Simulation summary

| Crystal | Case | Method | Change in SiF2 height from 0 to 8.44 fs [Å] | Change in SiF2 height from 0 to 17.39 fs [Å] | Change in SiF2 height from 0 to 30.89 fs [Å] | Change in SiF2 height from 0 to 50.39 fs [Å] | Change in SiF2 height from 0 to 80.39 fs [Å] | Change in SiF2 height from 0 to 113.39 fs [Å] |
|---|---|---|---|---|---|---|---|---|
| initially bare β-Si3N4(10-10), then modified (added HF: 6.8 per nm²) | recoil ejection of SiF2 from the surface, T = 0 K, supercell area 1.32 nm², one trajectory following a 13.9 eV outward normal recoil of the whole SiF2 species, with its Si atom 2.26 Å deeper than the topmost atom and 2 Si–N bonds to the surface | r²SCAN molecular dynamics | 0.52 | 1.00 | 1.55 | 2.02 | 2.50 | 3.02 |